First-principles data

GGA-PBE run on Sc5Nb (space group Pmm2, no. 25) finished: electronic density of states near the Fermi level (within about 0.2 eV) = 1.416 states/eV per atom
rev-vdW-DF2 run on SnMoS4 (space group P2/m) finished: electronic density of states near the Fermi level (within about 0.2 eV) = 0.394 states/eV per atom
r²SCAN run on NbW3C2N2 (space group Pmm2, no. 25), +2% equibiaxial strain in (001) finished: electronic density of states near the Fermi level (within about 0.2 eV) = 0.232 states/eV per atom, mean in-plane stress σ∥ (positive = tensile) = 16.15 GPa
WC run on CuF (space group F-43m) finished: electronic density of states near the Fermi level (within about 0.2 eV) = 1.341 states/eV per atom, average band velocity magnitude at EF = 0.912 10⁵ m/s